First-principles data

compound & symmetry & case & method & remark & result \\
\hline
ordered Mg$_{0.5}$Zn$_{0.5}$Te & #156 & conduction electrons & r2SCAN+SOC & - & absolute Seebeck coefficient S(T = 900 K) at doping level N = 1e+18 cm⁻³ -407 uV/K; absolute Seebeck coefficient S(T = 900 K) at doping level N = 1e+19 cm⁻³ -220 uV/K; absolute Seebeck coefficient S(T = 900 K) at doping level N = 1e+20 cm⁻³ -102 uV/K \\
zircon-type holmium phosphate & - & positive charge carriers (holes) & r2SCAN+SOC & - & absolute Seebeck coefficient S(T = 900 K) at doping level N = 1e+18 cm⁻³ 868 uV/K; absolute Seebeck coefficient S(T = 900 K) at doping level N = 1e+19 cm⁻³ 670 uV/K; absolute Seebeck coefficient S(T = 900 K) at doping level N = 1e+20 cm⁻³ 472 uV/K; absolute Seebeck coefficient S(T = 900 K) at doping level N = 1e+21 cm⁻³ 280 uV/K \\
3R-calcium digermanide & - & conduction electrons & r2SCAN+SOC & The undoped crystal's own electrons and holes change the coefficient by 10 μV/K or more up to 10²¹ per cm³ at 300 K, up to 10²¹ at 600 K and up to 10²¹ at 900 K, and the second set's often at heavier doping and lower temperature too. Those values hang on the overlap, and on giving electrons and holes the same relaxation time. r2SCAN can close a real gap & absolute Seebeck coefficient S(T = 900 K) at doping level N = 1e+18 cm⁻³ -51 uV/K; absolute Seebeck coefficient S(T = 900 K) at doping level N = 1e+19 cm⁻³ -51 uV/K; absolute Seebeck coefficient S(T = 900 K) at doping level N = 1e+20 cm⁻³ -55 uV/K; absolute Seebeck coefficient S(T = 900 K) at doping level N = 1e+21 cm⁻³ -66 uV/K \\
boron subphosphide & #166 & conduction electrons & r2SCAN+SOC & - & absolute Seebeck coefficient S(T = 900 K) at doping level N = 1e+18 cm⁻³ -638 uV/K; absolute Seebeck coefficient S(T = 900 K) at doping level N = 1e+19 cm⁻³ -440 uV/K; absolute Seebeck coefficient S(T = 900 K) at doping level N = 1e+20 cm⁻³ -248 uV/K; absolute Seebeck coefficient S(T = 900 K) at doping level N = 1e+21 cm⁻³ -99 uV/K \\
ordered W$_{0.5}$Mo$_{0.5}$Se$_{2}$ & #164 & conduction electrons & HSE06+SOC & - & absolute Seebeck coefficient S(T = 900 K) at doping level N = 1e+18 cm⁻³ -722 uV/K; absolute Seebeck coefficient S(T = 900 K) at doping level N = 1e+19 cm⁻³ -532 uV/K; absolute Seebeck coefficient S(T = 900 K) at doping level N = 1e+20 cm⁻³ -335 uV/K; absolute Seebeck coefficient S(T = 900 K) at doping level N = 1e+21 cm⁻³ -152 uV/K \\
hexagonal lanthanum bromide & - & conduction electrons & r2SCAN+SOC & The electrons are so heavy that they may hop rather than move in bands, which the calculation assumes & absolute Seebeck coefficient S(T = 900 K) at doping level N = 1e+18 cm⁻³ -931 uV/K; absolute Seebeck coefficient S(T = 900 K) at doping level N = 1e+19 cm⁻³ -733 uV/K; absolute Seebeck coefficient S(T = 900 K) at doping level N = 1e+20 cm⁻³ -534 uV/K; absolute Seebeck coefficient S(T = 900 K) at doping level N = 1e+21 cm⁻³ -335 uV/K \\
NaCuZrS3 & Cmcm & holes & HSE06+SOC & - & absolute Seebeck coefficient S(T = 900 K) at doping level N = 1e+18 cm⁻³ 657 uV/K; absolute Seebeck coefficient S(T = 900 K) at doping level N = 1e+19 cm⁻³ 461 uV/K; absolute Seebeck coefficient S(T = 900 K) at doping level N = 1e+20 cm⁻³ 266 uV/K; absolute Seebeck coefficient S(T = 900 K) at doping level N = 1e+21 cm⁻³ 104 uV/K \\
Sn$_{3}$Ba$_{2}$O$_{8}$ & #12 & conduction electrons & r2SCAN+SOC & - & absolute Seebeck coefficient S(T = 900 K) at doping level N = 1e+18 cm⁻³ -515 uV/K; absolute Seebeck coefficient S(T = 900 K) at doping level N = 1e+19 cm⁻³ -319 uV/K; absolute Seebeck coefficient S(T = 900 K) at doping level N = 1e+20 cm⁻³ -141 uV/K \\